Intact adsorbed benzene on bare Ge(100) in the p(2×2) buckled-dimer reconstruction (θ = 0.78 nm⁻²) was studied in r²SCAN on r²SCAN+rVV10 geometries, where its shift of the vacuum level by the adsorbate (relative to the adsorbate-free surface) equals -0.32 eV.
The adsorbed product of the step O-H* + AlMe3 → O-AlMe2* + CH4 on (001)-oriented anatase TiO2 after surface hydroxylation (4.7 × 10¹⁴ terminal OH groups/cm²) (θ = 0.78 nm⁻²) was studied in r²SCAN on r²SCAN+rVV10 geometries (remark: the real surface's full reconstruction is left out; the product may have lower forms), where its shift of the vacuum level by the adsorbate (relative to the adsorbate-free surface) equals 0.23 eV.